Computed values

## LiMn2SbO6 [R3]
r2SCAN+U results
electron mass (in the ab plane): 2.5 m_e
electron mass (along c): 1.8 m_e